Simulation summary

- beta-MgAgSb, (100) in-plane biaxial strain of +1.5%: PBEsol density of states within about 0.2 eV of the Fermi energy 0.147 states/eV per atom, energy relative to the unstrained structure 2.911 meV/atom, direction-averaged in-plane stress σ_ip (positive for tension) 1.474 GPa
- Rh₂In₂Sn in P3̄m1, No. 164, ε_biax = +3% in the (0001) plane, all other strains zero: optB86b-vdW density of states within about 0.2 eV of the Fermi energy 0.564 states/eV per atom, energy relative to the unstrained structure 27.83 meV/atom, direction-averaged in-plane stress σ_ip (positive for tension) 7.181 GPa
- ReWSe₃Te in P3m1, No. 156: r²SCAN+D3(BJ)-ATM density of states within about 0.2 eV of the Fermi energy 0.465 states/eV per atom
- BaBiSe₃ in Imma, No. 74: PBEsol density of states within about 0.2 eV of the Fermi energy 0.172 states/eV per atom
- AuNiTe₂ in R3̄m, No. 166, at the lattice parameters of AgNiTe₂: AM05 density of states within about 0.2 eV of the Fermi energy 0.598 states/eV per atom, mean Fermi speed 6.888 10⁵ m/s
- La2GaSi2 in P4/mbm: r²SCAN+SOC (remark: doubtful: the k-mesh, or the interpolation on it, may be too coarse) density of states within about 0.2 eV of the Fermi energy 0.494 states/eV per atom
- IrRh₂ in I4/mmm, No. 139: PBEsol density of states within about 0.2 eV of the Fermi energy 1.112 states/eV per atom, mean Fermi speed 5.568 10⁵ m/s, Drude ħω_p (rms average over x, y and z) 9.315 eV, in-plane Drude plasma frequency 9.594 eV, bare c-axis plasma frequency ω_p,c 8.732 eV, direction-averaged ρλ 3.913 10⁻¹⁶ Ω m²
- W₃Ta in P4/mmm, No. 123: PBEsol density of states within about 0.2 eV of the Fermi energy 0.364 states/eV per atom, mean Fermi speed 7.860 10⁵ m/s, modulus of rigidity (Hill average) 132.5 GPa, Young's modulus (Voigt–Reuss–Hill average) 346.1 GPa, elastic tensor component C11 468.2 GPa, elastic tensor component C12 225.6 GPa
- NaRbKAs in F4̄3m, No. 216: AM05 density of states within about 0.2 eV of the Fermi energy 1.070 states/eV per atom, mean Fermi speed 0.780 10⁵ m/s, elastic tensor component C11 11.92 GPa, elastic tensor component C12 15.00 GPa, elastic tensor component C44 4.34 GPa
- Pt₅Ag₃ in Cmmm, No. 65: HSE06 density of states within about 0.2 eV of the Fermi energy 0.601 states/eV per atom
- BaCu₂BP in I4mm, No. 107, at the lattice parameters of BaIr₂BP: OFR2 density of states within about 0.2 eV of the Fermi energy 0.447 states/eV per atom
- Er₂AsO₂ in I4/mmm, No. 139: HSE06 density of states within about 0.2 eV of the Fermi energy 0.127 states/eV per atom, spin polarisation near the Fermi level -2.71 %, highest spin moment of any atom 2.970 μB
- SrMgAu2 in P4/mmm, on the lattice of CaMgAu2: MS-B86bl density of states within about 0.2 eV of the Fermi energy 0.436 states/eV per atom
- BaCu₂B₂ in I4/mmm, No. 139: AM05 density of states within about 0.2 eV of the Fermi energy 0.347 states/eV per atom
- TaAuCo in P6₃/mmc, No. 194: PBEsol (remark: doubtful) density of states within about 0.2 eV of the Fermi energy 0.767 states/eV per atom
- Mo₂N in R3̄m, No. 166, at 2 GPa: LDA density of states within about 0.2 eV of the Fermi energy 0.553 states/eV per atom, mean Fermi speed 4.260 10⁵ m/s
- Zr₆GaZn in P6̄m2, No. 187: LDA+SOC density of states within about 0.2 eV of the Fermi energy 1.075 states/eV per atom
- LaIr₃Ni₂ in P6/mmm, No. 191: r²SCAN+rVV10 density of states within about 0.2 eV of the Fermi energy 0.815 states/eV per atom
- FeTaF₆ in Fm3̄m, No. 225, +2% strain along [001], no Poisson relaxation: TM density of states within about 0.2 eV of the Fermi energy 0.585 states/eV per atom, spin polarisation near the Fermi level -100 %, highest spin moment of any atom 3.435 μB
- CuAl2-type Ta₂Ni, (001) in-plane biaxial strain of -1.5%: PBEsol density of states within about 0.2 eV of the Fermi energy 1.016 states/eV per atom, energy relative to the unstrained structure 9.981 meV/atom, direction-averaged in-plane stress σ_ip (positive for tension) -7.013 GPa
- In₄N₂PSb in Cm, No. 8: HSE06 density of states within about 0.2 eV of the Fermi energy 0.121 states/eV per atom
- ScRhNiZn in F4̄3m, No. 216: HSE06 density of states within about 0.2 eV of the Fermi energy 0.421 states/eV per atom, mean Fermi speed 3.849 10⁵ m/s, modulus of rigidity (Hill average) 40.01 GPa, Young's modulus (Voigt–Reuss–Hill average) 110.1 GPa, elastic tensor component C11 167.5 GPa, elastic tensor component C12 137.1 GPa
- rock-salt NbC in Fm3̄m, No. 225, +1.5% [111] uniaxial strain: PBEsol density of states within about 0.2 eV of the Fermi energy 0.363 states/eV per atom, mean Fermi speed 8.077 10⁵ m/s, energy relative to the unstrained structure 3.182 meV/atom, uniaxial stress (tension positive) 6.451 GPa
- ScRhPdCu in Pmmm, No. 47: r²SCAN density of states within about 0.2 eV of the Fermi energy 0.491 states/eV per atom, mean Fermi speed 4.617 10⁵ m/s, Drude ħω_p (rms average over x, y and z) 4.722 eV, direction-averaged ρλ 12.25 10⁻¹⁶ Ω m²
- NbMo₂Se₂Te₄ in P3m1, No. 156, (0001) in-plane biaxial strain of -1.5%: rVV10 density of states within about 0.2 eV of the Fermi energy 0.604 states/eV per atom, energy relative to the unstrained structure 4.826 meV/atom, direction-averaged in-plane stress σ_ip (positive for tension) -2.163 GPa
- EuIr2Ge2 in I4/mmm, on the lattice of CaIr2Ge2: MS-PBEl density of states within about 0.2 eV of the Fermi energy 0.736 states/eV per atom, spin polarisation near the Fermi level 59.41 %, highest spin moment of any atom 6.482 μB
- Nb₂TiSiC₄ in P3m1, No. 156: PBEsol density of states within about 0.2 eV of the Fermi energy 0.482 states/eV per atom, modulus of rigidity (Hill average) 66.88 GPa, Young's modulus (Voigt–Reuss–Hill average) 180.0 GPa, elastic tensor component C11 306.1 GPa, elastic tensor component C12 128.4 GPa, elastic tensor component C13 137.8 GPa
- MoB₃ in R3̄m, No. 166, (0001) in-plane biaxial strain of +1.6%: LDA (VWN) density of states within about 0.2 eV of the Fermi energy 0.119 states/eV per atom
- YSn in Cmcm: r²SCAN+rVV10 density of states within about 0.2 eV of the Fermi energy 0.503 states/eV per atom, mean Fermi speed 4.968 10⁵ m/s
- NbSi3C4 in Cm: r²SCAN density of states within about 0.2 eV of the Fermi energy 0.352 states/eV per atom
- Nb₂CuCS₂ in P3m1, No. 156, at 5 GPa: PBEsol density of states within about 0.2 eV of the Fermi energy 0.278 states/eV per atom
- MoAg in Amm2, No. 38: LAK density of states within about 0.2 eV of the Fermi energy 0.556 states/eV per atom